Calculated properties

scalar-relativistic r2SCAN predicts that an isolated pair of neutral Ne and Ca atoms (lowest electronic state found, relative to the separate atoms) (remark: not checked against measurements) has an interaction potential at an internuclear distance of 2.6 Å of 0.209 eV, an interaction potential at an internuclear distance of 2.8 Å of 0.154 eV, an interaction potential at an internuclear distance of 3 Å of 0.113 eV, an interaction potential at an internuclear distance of 3.25 Å of 0.073 eV and an interaction potential at an internuclear distance of 3.5 Å of 0.043 eV. scalar-relativistic LDA predicts that an isolated neutral Se–Y atom pair (ΔE = E_pair − ΣE_atom, lowest electronic state identified) (remark: not checked against measurements) has an interaction potential at an internuclear distance of 0.7 Å of 640.8 eV, an interaction potential at an internuclear distance of 0.8 Å of 392.1 eV, an interaction potential at an internuclear distance of 0.9 Å of 252.1 eV, an interaction potential at an internuclear distance of 1 Å of 165.7 eV, an interaction potential at an internuclear distance of 1.1 Å of 109.1 eV and an interaction potential at an internuclear distance of 1.2 Å of 71.93 eV. scalar-relativistic PBE0 predicts that an isolated pair of neutral In and W atoms (lowest electronic state found, relative to the separate atoms) (remark: not checked against measurements; lacks spin-orbit coupling, which matters here) has an interaction potential at an internuclear distance of 1.1 Å of 176.1 eV, an interaction potential at an internuclear distance of 1.2 Å of 116.1 eV, an interaction potential at an internuclear distance of 1.3 Å of 77.29 eV, an interaction potential at an internuclear distance of 1.4 Å of 51.26 eV, an interaction potential at an internuclear distance of 1.5 Å of 33.99 eV and an interaction potential at an internuclear distance of 1.6 Å of 22.52 eV. scalar-relativistic MP2 predicts that an isolated neutral Li–F atom pair (ΔE = E_pair − ΣE_atom, lowest electronic state identified) (remark: not checked against measurements) has an interaction potential at an internuclear distance of 0.05 Å of 5698.4 eV, an interaction potential at an internuclear distance of 0.07 Å of 3667.2 eV, an interaction potential at an internuclear distance of 0.2 Å of 690.8 eV, an interaction potential at an internuclear distance of 0.25 Å of 433.2 eV, an interaction potential at an internuclear distance of 0.3 Å of 285.1 eV and an interaction potential at an internuclear distance of 0.35 Å of 196.1 eV. scalar-relativistic LDA predicts that an isolated pair of neutral S and Ca atoms (lowest electronic state found, relative to the separate atoms) (remark: not checked against measurements) has an interaction potential at an internuclear distance of 0.15 Å of 11128.1 eV, an interaction potential at an internuclear distance of 0.2 Å of 6379.6 eV, an interaction potential at an internuclear distance of 0.25 Å of 4058.1 eV, an interaction potential at an internuclear distance of 0.3 Å of 2790.4 eV, an interaction potential at an internuclear distance of 0.35 Å of 1919.5 eV and an interaction potential at an internuclear distance of 0.4 Å of 1355.6 eV. scalar-relativistic CCSD(T) gives an isolated neutral S–Sc atom pair (ΔE = E_pair − ΣE_atom, lowest electronic state identified) (remark: not checked against measurements; less sure, as one determinant describes the pair poorly) an interaction potential at an internuclear distance of 1.1 Å of 48.30 eV and an interaction potential at an internuclear distance of 1.4 Å of 12.28 eV. scalar-relativistic r2SCAN gives an isolated neutral B–Pd atom pair (ΔE = E_pair − ΣE_atom, lowest electronic state identified) (remark: not checked against measurements) an interaction potential at an internuclear distance of 0.125 Å of 10506.4 eV, an interaction potential at an internuclear distance of 0.15 Å of 7617.6 eV, an interaction potential at an internuclear distance of 0.2 Å of 4502.4 eV, an interaction potential at an internuclear distance of 0.25 Å of 2871.4 eV, an interaction potential at an internuclear distance of 0.3 Å of 1889.5 eV and an interaction potential at an internuclear distance of 0.35 Å of 1283.5 eV. scalar-relativistic LDA gives an isolated pair of neutral Ar and Co atoms (lowest electronic state found, relative to the separate atoms) (remark: not checked against measurements) an interaction potential at an internuclear distance of 1.1 Å of 39.10 eV, an interaction potential at an internuclear distance of 1.2 Å of 24.89 eV, an interaction potential at an internuclear distance of 1.3 Å of 15.61 eV, an interaction potential at an internuclear distance of 1.4 Å of 9.391 eV, an interaction potential at an internuclear distance of 1.5 Å of 5.414 eV and an interaction potential at an internuclear distance of 1.6 Å of 2.983 eV. scalar-relativistic ωB97M-V predicts that an isolated neutral Al–Os atom pair (ΔE = E_pair − ΣE_atom, lowest electronic state identified) (remark: not checked against measurements; lacks spin-orbit coupling, which matters here) has an interaction potential at an internuclear distance of 0.9 Å of 178.5 eV, an interaction potential at an internuclear distance of 1 Å of 112.0 eV, an interaction potential at an internuclear distance of 1.1 Å of 70.63 eV, an interaction potential at an internuclear distance of 1.2 Å of 45.06 eV, an interaction potential at an internuclear distance of 1.3 Å of 29.03 eV and an interaction potential at an internuclear distance of 1.4 Å of 18.26 eV. scalar-relativistic PBE0 gives an isolated pair of neutral Ne atoms (lowest electronic state found, relative to the separate atoms) (remark: the same calculation in r2SCAN missed its lab check on noble gases' repulsion below 80 eV) an interaction potential at an internuclear distance of 0.1 Å of 7646.4 eV, an interaction potential at an internuclear distance of 0.125 Å of 5365.0 eV, an interaction potential at an internuclear distance of 0.15 Å of 3959.3 eV, an interaction potential at an internuclear distance of 0.2 Å of 2394.9 eV, an interaction potential at an internuclear distance of 0.25 Å of 1568.9 eV and an interaction potential at an internuclear distance of 0.3 Å of 1060.3 eV. scalar-relativistic LDA gives an isolated neutral Na–I atom pair (ΔE = E_pair − ΣE_atom, lowest electronic state identified) (remark: not checked against measurements) an interaction potential at an internuclear distance of 1.1 Å of 63.17 eV, an interaction potential at an internuclear distance of 1.2 Å of 41.90 eV, an interaction potential at an internuclear distance of 1.3 Å of 28.37 eV, an interaction potential at an internuclear distance of 1.4 Å of 19.35 eV, an interaction potential at an internuclear distance of 1.5 Å of 13.02 eV and an interaction potential at an internuclear distance of 1.6 Å of 8.391 eV. scalar-relativistic r2SCAN predicts that an isolated pair of neutral Mg and Tl atoms (lowest electronic state found, relative to the separate atoms) (remark: not checked against measurements; lacks spin-orbit coupling, which matters here) has an interaction potential at an internuclear distance of 1.5 Å of 16.99 eV, an interaction potential at an internuclear distance of 1.6 Å of 11.82 eV, an interaction potential at an internuclear distance of 1.8 Å of 5.812 eV, an interaction potential at an internuclear distance of 2 Å of 2.674 eV, an interaction potential at an internuclear distance of 2.2 Å of 0.979 eV and an interaction potential at an internuclear distance of 2.4 Å of 0.111 eV. scalar-relativistic Hartree-Fock predicts that an isolated neutral H–As atom pair (ΔE = E_pair − ΣE_atom, lowest electronic state identified) (remark: not checked against measurements) has an interaction potential at an internuclear distance of 0.25 Å of 431.2 eV, an interaction potential at an internuclear distance of 0.3 Å of 281.4 eV, an interaction potential at an internuclear distance of 0.35 Å of 193.5 eV, an interaction potential at an internuclear distance of 0.4 Å of 139.2 eV, an interaction potential at an internuclear distance of 0.45 Å of 103.6 eV and an interaction potential at an internuclear distance of 0.5 Å of 78.90 eV. scalar-relativistic ωB97M-V predicts that an isolated pair of neutral Sr and Hf atoms (lowest electronic state found, relative to the separate atoms) (remark: not checked against measurements) has an interaction potential at an internuclear distance of 0.35 Å of 9277.7 eV, an interaction potential at an internuclear distance of 0.4 Å of 6350.9 eV, an interaction potential at an internuclear distance of 0.45 Å of 4480.2 eV, an interaction potential at an internuclear distance of 0.5 Å of 3202.7 eV, an interaction potential at an internuclear distance of 0.6 Å of 1673.4 eV and an interaction potential at an internuclear distance of 0.7 Å of 944.5 eV. scalar-relativistic LDA predicts that an isolated pair of neutral Ni and Re atoms (lowest electronic state found, relative to the separate atoms) (remark: not checked against measurements; lacks spin-orbit coupling, which matters here) has an interaction potential at an internuclear distance of 1 Å of 135.6 eV, an interaction potential at an internuclear distance of 1.1 Å of 79.72 eV, an interaction potential at an internuclear distance of 1.2 Å of 46.35 eV, an interaction potential at an internuclear distance of 1.3 Å of 26.34 eV, an interaction potential at an internuclear distance of 1.4 Å of 14.31 eV and an interaction potential at an internuclear distance of 1.5 Å of 6.752 eV. scalar-relativistic r2SCAN gives an isolated neutral Mg–Ar atom pair (ΔE = E_pair − ΣE_atom, lowest electronic state identified) (remark: not checked against measurements) an interaction potential at an internuclear distance of 1.5 Å of 11.12 eV, an interaction potential at an internuclear distance of 1.6 Å of 7.732 eV, an interaction potential at an internuclear distance of 1.8 Å of 3.912 eV, an interaction potential at an internuclear distance of 2 Å of 2.142 eV, an interaction potential at an internuclear distance of 2.2 Å of 1.270 eV and an interaction potential at an internuclear distance of 2.4 Å of 0.799 eV. scalar-relativistic Hartree-Fock gives an isolated neutral Sc–Pd atom pair (ΔE = E_pair − ΣE_atom, lowest electronic state identified) (remark: not checked against measurements) an interaction potential at an internuclear distance of 0.6 Å of 958.9 eV, an interaction potential at an internuclear distance of 0.7 Å of 543.8 eV, an interaction potential at an internuclear distance of 0.8 Å of 313.1 eV, an interaction potential at an internuclear distance of 0.9 Å of 187.3 eV, an interaction potential at an internuclear distance of 1 Å of 115.7 eV and an interaction potential at an internuclear distance of 1.1 Å of 72.76 eV. scalar-relativistic CCSD(T) predicts that an isolated pair of neutral Se and Ir atoms (lowest electronic state found, relative to the separate atoms) (remark: not checked against measurements) has an interaction potential at an internuclear distance of 0.5 Å of 3098.7 eV, an interaction potential at an internuclear distance of 0.6 Å of 1618.2 eV, an interaction potential at an internuclear distance of 0.7 Å of 907.1 eV, an interaction potential at an internuclear distance of 0.8 Å of 540.7 eV, an interaction potential at an internuclear distance of 0.9 Å of 333.3 eV and an interaction potential at an internuclear distance of 1 Å of 207.9 eV. scalar-relativistic ωB97M-V predicts that an isolated neutral Br–Ta atom pair (ΔE = E_pair − ΣE_atom, lowest electronic state identified) (remark: not checked against measurements) has an interaction potential at an internuclear distance of 0.8 Å of 521.3 eV, an interaction potential at an internuclear distance of 0.9 Å of 322.7 eV and an interaction potential at an internuclear distance of 1 Å of 204.3 eV. scalar-relativistic Hartree-Fock predicts that an isolated neutral Cl–Nb atom pair (ΔE = E_pair − ΣE_atom, lowest electronic state identified) (remark: not checked against measurements) has an interaction potential at an internuclear distance of 0.25 Å of 7622.6 eV, an interaction potential at an internuclear distance of 0.3 Å of 5008.1 eV, an interaction potential at an internuclear distance of 0.35 Å of 3494.0 eV, an interaction potential at an internuclear distance of 0.4 Å of 2483.6 eV, an interaction potential at an internuclear distance of 0.45 Å of 1765.5 eV and an interaction potential at an internuclear distance of 0.5 Å of 1290.1 eV. scalar-relativistic LDA predicts that an isolated neutral H–Lu atom pair (ΔE = E_pair − ΣE_atom, lowest electronic state identified) (remark: not checked against measurements) has an interaction potential at an internuclear distance of 1.3 Å of -0.296 eV, an interaction potential at an internuclear distance of 1.4 Å of -1.562 eV and an interaction potential at an internuclear distance of 1.5 Å of -2.405 eV. scalar-relativistic MP2 predicts that an isolated pair of neutral Ba and Re atoms (lowest electronic state found, relative to the separate atoms) (remark: not checked against measurements; lacks spin-orbit coupling, which matters here; far from CCSD(T), as second order isn't enough) has an interaction potential at an internuclear distance of 1.8 Å of 6.567 eV. scalar-relativistic LDA predicts that an isolated neutral Ga–Au atom pair (ΔE = E_pair − ΣE_atom, lowest electronic state identified) (remark: not checked against measurements) has an interaction potential at an internuclear distance of 1.4 Å of 27.41 eV, an interaction potential at an internuclear distance of 1.5 Å of 15.57 eV, an interaction potential at an internuclear distance of 1.6 Å of 7.988 eV, an interaction potential at an internuclear distance of 1.8 Å of 0.069 eV, an interaction potential at an internuclear distance of 2 Å of -2.999 eV and an interaction potential at an internuclear distance of 2.2 Å of -3.999 eV. scalar-relativistic CCSD(T) gives an isolated neutral Te–Cs atom pair (ΔE = E_pair − ΣE_atom, lowest electronic state identified) (remark: not checked against measurements) an interaction potential at an internuclear distance of 1.4 Å of 79.40 eV, an interaction potential at an internuclear distance of 1.5 Å of 56.28 eV, an interaction potential at an internuclear distance of 1.6 Å of 39.81 eV, an interaction potential at an internuclear distance of 1.8 Å of 19.90 eV, an interaction potential at an internuclear distance of 2 Å of 9.698 eV and an interaction potential at an internuclear distance of 2.2 Å of 4.038 eV.